| compound | space group | theory | magnetization M [μB/atom] |
|---|---|---|---|
| orthorhombic N5Ta3 | - | r2SCAN+rVV10 | 0.0 |
| monoclinic Ba4OSi2 | P21/m, no. 11 | r2SCAN meta-GGA | 0.0 |
| tetragonal calcium vanadium oxide CaV4O9 | P4/n, no. 85 | r2SCAN meta-GGA | 0.0 |
| Hf4Cd2N | Fd-3m | r2SCAN+rVV10 | 0.0 |
| LaRuSi3 | I4mm | r2SCAN meta-GGA | 0.0 |
| cubic O20Sb12Sn | I23, no. 197 | r2SCAN meta-GGA | 0.0 |
| Al2SeS2 | I41md | r2SCAN+rVV10 | 0.0 |
| β-BW | Cmcm, no. 63 | r2SCAN meta-GGA | 0.0 |